Simulation summary

## adsorbate-free Mo(110), surface Mo atom (bonded to 10 Mo, and to C and O of the adsorbate; level with the adsorbate-free surface's top heavy atom; one of 3 alike) beside the adsorbed product of the step CoCp(CO)2 → Co(C5H5)(CO)* + CO*, adsorbate coverage of 0.89 per nm²
r2SCAN+rVV10 results
remark: the product may have lower forms
shortest bond length Mo-Mo: 2.63 Å
longest bond length Mo-Mo: 3.19 Å
bond length Mo-C (to the adsorbate): 2.32 Å
bond length Mo-O (to the adsorbate): 2.35 Å